DFT results

When Ba5Ta4O14 (space group Cmmm) is calculated with DFT-r2SCAN, the volumetric mass density is 7.71 g cm⁻³, the energy above the lowest-energy combination of other phases is 89 meV/atom, the cohesive energy is 6.71 eV per atom and the D(E_F) is 0.24 per eV per atom.